DFT results

[r²SCAN+rVV10] MeOH adsorbed on bare Au(111), coverage 0.86 per nm², intact (remark: this method missed its lab check; the real surface's reconstruction is left out): adsorption energy (negative if bound) = -0.47 eV
[r2SCAN meta-GGA] aluminum nitride (AlN), N vacancy adjacent to Y on the Al site, net charge +1 e (remark: such values missed their lab check, which had only other elements): initial-state Al 2p binding-energy shift from the perfect crystal (mean over 2 atoms 2.4 Å from the defect's centre) = 0.97 eV, initial-state Al 2p binding-energy shift from the perfect crystal (one atom 2.5 Å from the defect's centre) = 1.04 eV, initial-state Al 2p binding-energy shift from the perfect crystal (mean over 2 atoms 3.3 Å from the defect's centre) = 0.42 eV
[optB86b-vdW] monolayer SnSSe on monolayer SnS₂, Se-Sn-S from the bottom, in AbC BcA stacking, bottom-up stacking notation, uppercase anions, strained into a commensurate 1×1 cell (remark: not checked against measurements): valence band maximum relative to the vacuum above = -6.336 eV, conduction band minimum relative to the vacuum above = -5.875 eV
[optB88-vdW//rev-vdW-DF2] N₂O(ads) → N₂(ads) + O(ads) on Me-amd-precovered (3.1 nm⁻²) Ru(0001), 1.59 nm² cell, Me-amd: N,N'-dimethylacetamidinate (remark: the same calculation in rev-vdW-DF2 missed its lab check on clean surfaces' barriers; the saddle has no imaginary mode on a rigid slab; the saddle is mainly another motion than the bond's breaking): activation barrier from the adsorbed reactant = 0.13 eV, reverse activation barrier from the separately adsorbed products = 3.10 eV, energy of the transition state relative to the gas-phase reactant = -1.08 eV
[HSE06 ΔSCF on r²SCAN+rVV10 geometries] hydroxyl-covered wurtzite-type ZnO(0001) bearing 5.6 bridge-bonded OH groups per square nanometer, C atom (bonded to 3 H and Si; one of 2 alike) of intact adsorbed SiMe2(NMe2)2, coverage 0.92 × 10¹⁴ cm⁻² (remark: not checked against measurements; the slab has an unscreened polarization field; a bond of the surface opens): core-level C 1s binding-energy shift (relative to C bonded to 3 H and Si in gaseous SiMe2(NMe2)2) = -2.66 eV
[ωB97M-V/SMD//B3LYP-D4] Si–O bond cleavage in SiH(GeH₃)₂-OH (a cluster model of SiGe) by HF in aqueous solution, 3 additional explicit H₂O, etchant at 1 mol L⁻¹, associative reaction path (remark: this method missed its lab check): Gibbs energy of the reactant complex relative to the separated reactants (25 °C) = 18.1 kJ/mol, Gibbs energy of the first transition state relative to the separated reactants (Si-F forms and 2 H transfers, 25 °C) = 54.9 kJ/mol, Gibbs energy of the intermediate relative to the separated reactants (adduct, 25 °C) = 52.2 kJ/mol, Gibbs energy of the second transition state relative to the separated reactants (Si-O breaks and 2 H transfers, 25 °C) = 57.5 kJ/mol, Gibbs energy of the product complex relative to the separated reactants (25 °C) = 8.6 kJ/mol
[r²SCAN with HSE06 band edges] cubic ordered In₀.₂₅Al₀.₇₅P [P4̄3m], interstitial Au atom, alloy with an ordered atomic arrangement (remark: a lower state may be missing): highest stable charge = 1 e, lowest stable charge = -1 e
[HSE06 hybrid DFT] alpha-quartz silica [P3₂21], As on the Si site adjacent to Al on the Si site, total magnetic moment 0 μB for q = 0 and 1 μB for q = -1 (remark: one charge is never the lowest (negative U); such energies were too low in their lab check): vertical photoionization energy (electron release from charge -1) = 5.06 eV, vertical emission energy if radiative (hole capture at charge -1) = 2.77 eV
[HSE06 at r²SCAN's lattice] HfZrO4 [Pc], interstitial O next to interstitial O, polar orthorhombic phase, Hf and Zr in alternate (001) planes, charge +2, at a 3-fold site of O, C1 symmetry (remark: the structure may be metastable in r2SCAN): bond length O-O (the 3rd shortest at the defect, 96-site cell, one k-point) = 1.438 Å, bond length O-O (the 2nd shortest at the defect, 96-site cell, one k-point) = 1.433 Å, bond length O-O (the shortest at the defect, 96-site cell, one k-point) = 1.428 Å
[HISS] monoclinic hafnium oxide, interstitial H atom adjacent to Ti on the Hf site, M_tot = 0 μ_B at q = -1, M_tot = 1 μ_B at q = -2, metastable state at q = -1 (remark: one charge is never the lowest (negative U); the pair isn't bound at some charges; the host also self-traps holes; such values missed their lab check): vertical emission energy if radiative (hole capture at charge -2) = 2.95 eV, vertical photoionization energy (hole release from charge -1) = 5.29 eV
[HSE06-D3(BJ)//r²SCAN+rVV10] solid MnCl₂ [R-3m], etch reaction MnCl2(s) + 2 SMe2(g) → MnCl2(SMe2)2(g) (remark: only r2SCAN+rVV10 has a lab check's verdict): overall reaction energy per atom removed = 0.58 eV
[ωB97M-V/SMD//B3LYP-D4] water-induced Si–H bond rupture in SiH(GeH₃)(OH)–H, a cluster model for SiGe, in aqueous solution, model with 3 extra explicit waters, reacting associatively in pure water (remark: this method missed its lab check): Gibbs energy barrier at 25 °C (largest rise from the reactants or any minimum reached first) = 108.2 kJ/mol, log10 of the Eyring rate per bond in s⁻¹ (25 °C, in pure water) = -6.2
[B3LYP-D4/C-PCM] sixth transition state in the aqueous cleavage of the Si-N bond of Si(NH2)F2-N(SiH3)2 (a cluster model of silicon nitride) by HO2⁻ (keeping its O-O bond), 3 further explicit waters, etchant at 1 mol/L, associative path; at this point: Si-N breaks: Si-N distance (bond to the leaving group) = 2.343 Å, magnitude of the imaginary frequency = 90 cm-1
[HSE06 hybrid DFT] beta-gallium oxide [C2/m], Sr on the Ga site, charge +2, spin 3/2, on the Ga site with 6 O at a mean 2.00 Å, about Cs symmetry, nucleus: Ga with 4 O at 1.81 to 1.88 Å, 1.88 Å from the atom with the most spin, mean of 2 alike (remark: a lower, rearranged state exists; a state with opposed spins is lower; the ground state is unsure; the isotropic part lacks core polarization): isotropic ⁶⁹Ga hyperfine coupling a = -20.0 MHz, axial ⁶⁹Ga hyperfine coupling b (A∥ = a + 2b) = 0.49 MHz
[r²SCAN with semicore states] amorphous oxide of Ga and Zn in the atomic ratio 2:1, O atom (bonded to 3 Ga and 1 Zn at 1.85 to 2.34 Å), quenched structure 5, no defects (remark: such values missed their lab check; a learned potential made the glass): quadrupole coupling C_Q of ¹⁷O = 3.28 MHz
[harmonic transition-state theory on rev-vdW-DF2] elementary step CH₃C(CH₂)(CH₃)N* → CH₃C(CH₂)CH₃* + N* on the Si-terminated (110) surface of Mo₃Si at a preadsorbed Si coverage of 14.8 nm⁻², in-plane cell area 1.35 nm² (remark: this method missed its lab check on clean surfaces' barriers; the surface itself rearranges; an adsorbed state may be short-lived; the layer has a lower arrangement that the search missed; the layer rearranges into a lower form than its reference; the barrier may be too low, as DFT didn't follow the whole path): log10 of the forward rate constant in s⁻¹ (200 °C) = 5.3, log10 of the forward rate constant in s⁻¹ (300 °C) = 6.9, log10 of the forward rate constant in s⁻¹ (400 °C) = 8.1